electron-impact ion-pair formation from gas-phase Ga(NH₂) giving Ga⁺ + NH₂⁻
functional: r2SCAN-D4//ωB97X-D3(BJ)
remark: not checked against measurements
thermochemical threshold energy at 0 K: 9.20 eV

dissociative attachment process e + InI₃ → I⁻ + InI₂ in the gas phase
functional: ωB97M-V//ωB97X-D3(BJ)
remark: not checked against measurements
thermochemical threshold energy at 0 K: -0.43 eV

electron-induced heterolytic cleavage RhCl(CO)₃ → Rh(CO)₃⁺ + Cl⁻ in the gas phase
functional: B2GP-PLYP-D3(BJ)//ωB97X-D3(BJ)
remark: not checked against measurements
thermochemical threshold energy at 0 K: 7.70 eV

gas-phase dissociative electron attachment e⁻ + (SiH2O)3 → H5O3Si3 (SMILES O1[SiH]O[SiH2]O[SiH2]1) + H⁻, parent molecule: cyclotrisiloxane
functional: PBE0-D3(BJ)//ωB97X-D3(BJ)
remark: not checked against measurements
thermochemical threshold energy at 0 K: 3.23 eV

the gas-phase dissociative ionization e⁻ + MgCl(OtBu) → Mg(OtBu)⁺ (rearranged) + Cl + 2 e⁻
functional: PBE0-D3(BJ)//ωB97X-D3(BJ)
remark: not checked against measurements
thermochemical threshold energy at 0 K: 11.78 eV

gas-phase dissociative electron attachment e⁻ + GaMe2(OEt) → GaMe(OEt) + CH3⁻
functional: r2SCAN-D4//ωB97X-D3(BJ)
remark: not checked against measurements
thermochemical threshold energy at 0 K: 3.05 eV

the gas-phase dissociative electron attachment e⁻ + ZnMe(OMe) → ZnMe⁻ + OCH3
functional: PBE0-D3(BJ)//ωB97X-D3(BJ)
remark: not checked against measurements
thermochemical threshold energy at 0 K: 2.75 eV

gas-phase ion-pair process e⁻ + Al(O₂CH)₃ → Al(O₂CH)₂⁺ + O₂CH⁻ + e⁻
functional: ωB97M-V//ωB97X-D3(BJ)
remark: not checked against measurements
thermochemical threshold energy at 0 K: 8.62 eV

gas-phase dissociative electron attachment e⁻ + ZrCl3(OEt) → ZrCl2(OEt) + Cl⁻
functional: r2SCAN-D4//ωB97X-D3(BJ)
remark: not checked against measurements
thermochemical threshold energy at 0 K: 1.46 eV

the gas-phase ion-pair formation e⁻ + NiCl2 → NiCl⁺ + Cl⁻ + e⁻
functional: B2GP-PLYP-D3(BJ)//ωB97X-D3(BJ)
remark: not checked against measurements
thermochemical threshold energy at 0 K: 9.47 eV

gas-phase ion-pair formation e⁻ + Mo(OEt) → Mo⁺ + OEt⁻ + e⁻
functional: r2SCAN-D4//ωB97X-D3(BJ)
remark: not checked against measurements
thermochemical threshold energy at 0 K: 8.88 eV

gas-phase dissociative electron attachment e⁻ + SiMe2(NCO) → SiMe(NCO) + CH3⁻
functional: PBE0-D3(BJ)//ωB97X-D3(BJ)
remark: not checked against measurements
thermochemical threshold energy at 0 K: 2.63 eV

gas-phase ion-pair formation e⁻ + Ta(NtBu)F2 → Ta(NtBu)F⁺ + F⁻ + e⁻
functional: ωB97M-V//ωB97X-D3(BJ)
remark: not checked against measurements
thermochemical threshold energy at 0 K: 10.42 eV

gas-phase dissociative electron attachment e⁻ + Ir(hfac)(cod) → Ir(hfac)⁻ + cod, cod: 1,5-cyclooctadiene, hfac: hexafluoroacetylacetonato
functional: r2SCAN-D4//ωB97X-D3(BJ)
remark: not checked against measurements
thermochemical threshold energy at 0 K: 3.41 eV

electron-induced heterolytic cleavage BH₂(PH₃) → BH(PH₃)⁺ + H⁻ in the gas phase
functional: CCSD(T)//ωB97X-D3(BJ)
remark: not checked against measurements
thermochemical threshold energy at 0 K: 10.46 eV

gas-phase dissociative ionization e⁻ + W(O)Me → WMe⁺ + O + 2 e⁻
functional: ωB97M-V//ωB97X-D3(BJ)
remark: not checked against measurements
thermochemical threshold energy at 0 K: 14.56 eV